First-principles data

When Rh₂In₂Sn (100) (No. 127) (7.1 Å film) is calculated with r2SCAN+SOC, the density of states within about 0.2 eV of the Fermi level is 0.626 states/eV per atom.

When Hf₂Ni₃CuAl₂ (112̄0) (No. 156) (10.2 Å film) is calculated with DFT (LDA), the work function is 4.64 eV.

We ran DFT (r2SCAN) on SrAuBi (112̄0) (No. 186) (4.8 Å film) and found that its ionization potential is 3.87 eV.

When Y₃Sn₇ (100) (No. 65) (8.7 Å film) is calculated with hybrid DFT (HSE06), the density of states within about 0.2 eV of the Fermi level is 0.265 states/eV per atom.

When the neutral Arᵢ defect in ScHfSb (No. 129) (24-atom cell) is calculated with r2SCAN+SOC, the density of states within about 0.4 eV of the Fermi level is 0.661 states/eV per atom.

When BaYAg₂ (110) (No. 123) (5.3 Å film) is calculated with MS-PBEl, the calculated band gap is 0.00 eV.

When a neutral O interstitial in SnSi5C6 (Pmm2) (48-atom cell) is calculated with hybrid DFT (HSE06), the largest shift of a host atom is 0.423 Å.

We ran DFT (r2SCAN) on a (110) slab of HfTiMnRh (about 9 Å thick, with Re for the outermost Mn) (remark: doubtful: a missing or small moment may come from starting with too little spin, or none) and found that its density of states within about 0.2 eV of the Fermi level is 0.676 states/eV per atom.